When polar orthorhombic (Pca21) Hf<sub>0.5</sub>Zr<sub>0.5</sub>O<sub>2</sub> with V on 6.25% of the cation sites and N on 3.12% of the anion sites (stress-free, one quasi-random Hf15Zr15V2O62N2 cell, lowest unconstrained path found for polarization reversal in 32 formula units) is calculated with LDA (remark: not checked against measurements), the ΔE<sub>sw</sub> (switching barrier) is 46.4 meV per formula unit.
When polar orthorhombic (Pca21) HfO2 with Si on 6.25% of the cation sites and uncompensated vacancies on 3.12% of the O sites (stress-free, one quasi-random Hf30Si2O62 cell, uniform polarization reversal with oxygen crossing the cation planes, through Pbcm) is calculated with HSE06 on r2SCAN+rVV10 geometries (remark: not checked against measurements), the ΔE<sub>sw</sub> (switching barrier) is 216.8 meV per formula unit.
When Pca2₁ ZrO<sub>2</sub> with Ga on 6.25% and Nb on 6.25% of the cation sites (stress-free, one quasi-random Zr28Ga2Nb2O64 cell, uniform polarization reversal with oxygen crossing the cation planes, through Pbcm) is calculated with r2SCAN (remark: not checked against measurements), the ΔE<sub>sw</sub> (switching barrier) is 134.5 meV per formula unit, the energy difference between the reversed and initial states at fixed dopant positions is 3.2 meV per formula unit and the spontaneous polarization P<sub>s</sub> (half the switched charge along c) is 75.5 μC/cm2.
We ran r2SCAN on La–Sc co-doped polar o-phase Hf<sub>0.5</sub>Zr<sub>0.5</sub>O<sub>2</sub> (Pca2_1) with La on 6.25% and Sc on 6.25% of cation sites, compensated by vacancies on 3.12% of O sites (stress-free, one quasi-random Hf14Zr14La2Sc2O62 cell, uniform polarization reversal with oxygen crossing the cation planes, through Pbcm) (remark: not checked against measurements; the polar phase is strongly distorted) and found that its ΔE<sub>sw</sub> (switching barrier) is 157.5 meV per formula unit, its energy difference between the reversed and initial states at fixed dopant positions is 56.0 meV per formula unit and its spontaneous polarization P<sub>s</sub> (half the switched charge along c) is 72.2 μC/cm2.
We ran PBEsol on B-substituted wurtzite Al<sub>0.67</sub>Sc<sub>0.33</sub>N (4.17% cation-site substitution) (stress-free, one quasi-random Al30Sc16B2N48 cell, lowest unconstrained path found for polarization reversal in 48 formula units) (remark: not checked against measurements) and found that its ΔE<sub>sw</sub> (switching barrier) is 49.6 meV per formula unit.
We ran r2SCAN on ZrO<sub>2</sub> in the polar orthorhombic Pca2_1 phase ((111) film at 0% biaxial strain, uniform polarization reversal with the polar and spacer layers swapping roles) (remark: not checked against measurements) and found that its ΔE<sub>sw</sub> (switching barrier) is 41.1 meV per formula unit and its spontaneous polarization P<sub>s</sub> (half the switched charge along c) is 51.7 μC/cm2.
When B-substituted wurtzite Al<sub>0.75</sub>Sc<sub>0.25</sub>N (8.33% cation-site substitution) ((0001) film at +1% biaxial strain, one quasi-random Al32Sc12B4N48 cell, lowest unconstrained path found for polarization reversal in 48 formula units) is calculated with r2SCAN+rVV10 (remark: not checked against measurements), the ΔE<sub>sw</sub> (switching barrier) is 51.2 meV per formula unit.
We ran LDA on Pca2₁ HfO<sub>2</sub> with 6.25% Bi on cation sites, compensated by vacancies on 1.56% of O sites (stress-free, one quasi-random Hf30Bi2O63 cell, uniform polarization reversal with oxygen crossing the cation planes, through Pbcm) (remark: not checked against measurements) and found that its ΔE<sub>sw</sub> (switching barrier) is 155.2 meV per formula unit, its energy difference between the reversed and initial states at fixed dopant positions is 1.3 meV per formula unit and its spontaneous polarization P<sub>s</sub> (half the switched charge along c) is 67.0 μC/cm2.
We ran HSE06 on r2SCAN+rVV10 geometries on wurtzite GaN with Sc on 33.3% of the cation sites ((0001) film at +1% biaxial strain, one quasi-random Ga32Sc16N48 cell, uniform polarization reversal through the layered hexagonal structure) (remark: not checked against measurements) and found that its ΔE<sub>sw</sub> (switching barrier) is 276.2 meV per formula unit.
When Pca2₁ Hf<sub>0.5</sub>Zr<sub>0.5</sub>O<sub>2</sub> with 6.25% Y on cation sites, compensated by vacancies on 1.56% of O sites ((111) film at -2% biaxial strain, one quasi-random Hf15Zr15Y2O63 cell, uniform polarization reversal with oxygen crossing the cation planes, through Pbcm) is calculated with HSE06 on r2SCAN+rVV10 geometries (remark: not checked against measurements), the ΔE<sub>sw</sub> (switching barrier) is 163.1 meV per formula unit.
We ran LDA on B-substituted wurtzite AlN (16.7% cation-site substitution) ((0001) film at -1% biaxial strain, one quasi-random Al40B8N48 cell, lowest unconstrained path found for polarization reversal in 48 formula units) (remark: not checked against measurements) and found that its ΔE<sub>sw</sub> (switching barrier) is 86.1 meV per formula unit.
We ran LDA on Pca2₁ ZrO<sub>2</sub> with 12.5% Ga on cation sites, compensated by vacancies on 3.12% of O sites (stress-free, one quasi-random Zr28Ga4O62 cell, uniform polarization reversal with oxygen crossing the cation planes, through Pbcm) (remark: not checked against measurements; the polar phase is strongly distorted; includes an atom's hop to another site) and found that its ΔE<sub>sw</sub> (switching barrier) is 134.9 meV per formula unit, its energy difference between the reversed and initial states at fixed dopant positions is 22.7 meV per formula unit and its spontaneous polarization P<sub>s</sub> (half the switched charge along c) is 78.8 μC/cm2.
When Pca2₁ HfO<sub>2</sub> with Al on 6.25% and Ta on 6.25% of the cation sites (stress-free, one quasi-random Hf28Al2Ta2O64 cell, uniform polarization reversal with the polar and spacer layers swapping roles) is calculated with LDA (remark: not checked against measurements), the ΔE<sub>sw</sub> (switching barrier) is 90.6 meV per formula unit, the energy difference between the reversed and initial states at fixed dopant positions is 9.0 meV per formula unit and the spontaneous polarization P<sub>s</sub> (half the switched charge along c) is 53.0 μC/cm2.
We ran HSE06 on r2SCAN+rVV10 geometries on polar orthorhombic (Pca21) HfO2 with Ce on 25% of the cation sites (stress-free, one quasi-random Hf24Ce8O64 cell, uniform polarization reversal with the polar and spacer layers swapping roles) (remark: not checked against measurements) and found that its ΔE<sub>sw</sub> (switching barrier) is 30.2 meV per formula unit.
When polar orthorhombic (Pca21) Hf<sub>0.5</sub>Zr<sub>0.5</sub>O<sub>2</sub> with Gd on 3.12% of the cation sites and F on 1.56% of the anion sites (stress-free, one quasi-random Zr16Hf15GdO63F cell, uniform polarization reversal with the polar and spacer layers swapping roles) is calculated with r2SCAN+rVV10 (remark: not checked against measurements; another path to the same state is lower), the ΔE<sub>sw</sub> (switching barrier) is 98.6 meV per formula unit.
When polar orthorhombic (Pca21) Hf0.5Zr0.5O2 with Gd on 6.25% of the cation sites and compensating vacancies on 1.56% of the O sites (stress-free, one quasi-random Hf15Zr15Gd2O63 cell, uniform polarization reversal through the tetragonal structure) is calculated with LDA (remark: not checked against measurements; the tetragonal structure is distorted), the ΔE<sub>sw</sub> (switching barrier) is 41.2 meV per formula unit, the energy difference between the reversed and initial states at fixed dopant positions is 19.4 meV per formula unit and the spontaneous polarization P<sub>s</sub> (half the switched charge along c) is 51.0 μC/cm2.